rVV10 run on TiZn2Cu4GeS8 in Pm, monoclinic (remark: doubtful: it includes the strain energy of another functional's geometry) finished: mixing enthalpy with respect to Pmn21 Cu2ZnTiS4 and Pmn21 Cu2ZnGeS4 = 0.517 meV/atom